formula  space group  functional  remark  magnetization M [μB/atom]
cubic KBrF6  Fm-3m  PBE0  -  0.00
hexagonal Fe2CuBe3  P63/mmc  DFT (r2SCAN)  -  0.78
layered perovskite LiLaNb2O7  I-4m2  DFT (r2SCAN)  -  0.00
tetragonal Ca(O2)2  P4/mmm  DFT (r2SCAN)  -  0.00
orthorhombic LiAgO2  Cmme  DFT (r2SCAN)  -  0.00
orthorhombic CoVO4  Imma  r2SCAN+U  -  0.00
Cs3Cl2  R-3m  optB86b-vdW  -  0.00
rhombohedral Pa2Mo2O11  R-3m  r2SCAN+D4  -  0.00
triclinic SbONCl8  P1  r2SCAN+D4  -  0.00
trigonal MnCo4Ni  P-3m1  DFT (r2SCAN)  -  1.96
tetragonal NaBe4N3  P4/mmm  DFT (r2SCAN)  -  0.00
trigonal MnScZrF9  P3m1  DFT (r2SCAN)  the magnetic order is undecided  0.42
CuSO4  C2/c  DFT (r2SCAN)  -  0.00
orthorhombic Tl7Ni2F11  Cmmm  r2SCAN+U  -  0.00
cubic perovskite AgNiF3  -  r2SCAN+rVV10  -  0.00
zircon-type LuPO4  -  DFT (r2SCAN)  -  0.00